First-principles data

Ga3GeS3 (R-3m) | r2SCAN+D4 | theoretical density: 4.09 g/cm^3 | energy relative to competing phases: 34 meV per atom
tetragonal FeKSe2 (I-4m2) | DFT-r2SCAN (remark: or more) | maximum eigenvalue of the hole effective-mass tensor: 50 mₑ
cubic Cu4MgDy (F-43m) | DFT-r2SCAN | theoretical density: 8.01 g/cm^3 | energy relative to competing phases: -36 meV per atom | total DOS at the Fermi energy: 0.40 per eV per atom
orthorhombic ZrYGe2 (Amm2) | DFT-PBE | total magnetic moment per atom: 0.00 μB per atom
rhombohedral PaLuO4 (R-3m) | DD-r2SCANH with spin-orbit coupling | calculated bandgap energy: 5.22 eV
orthorhombic beryllium carbonate (C222_1) | DFT-r2SCAN | V/N: 9.5 Å3/atom
tetragonal Bi3La3Te2 (I4/mmm), wavelength: 633, thickness: 10 | r2SCAN, for the best-conducting or the mean polarisation | lowest plasmon energy for the most conductive or the average polarisation: 13.65 eV
Rb2KTlF6 (Fm-3m) | r2SCAN, of the electrons alone, at long wavelengths | refractive index n: 1.450 | refractive index anisotropy (Δn): 0.000